| Crystal | Symmetry | System | Theory | Result |
|---|---|---|---|---|
| MgCrCl6 | R-3 | - | PBEsol+SOC | density of states N(E) averaged over approximately EF ± 0.2 eV 0.524 states/eV per atom; maximum spin magnetic moment on a single atom 2.196 μB; largest orbital moment magnitude on any atom 0.038 μB |
| Cu3Ir2Pt | No. 187 | +2.25% (0001) biaxial strain | r2SCAN-L | density of states N(E) averaged over approximately EF ± 0.2 eV 1.249 states/eV per atom; mean in-plane stress σ∥ (positive = tensile) 8.418 GPa |
| W3Ta2Ti | No. 10 | - | HSE06 | density of states N(E) averaged over approximately EF ± 0.2 eV 0.628 states/eV per atom |
| ZrSb2 | I4/mcm | - | LAK | density of states N(E) averaged over approximately EF ± 0.2 eV 0.205 states/eV per atom |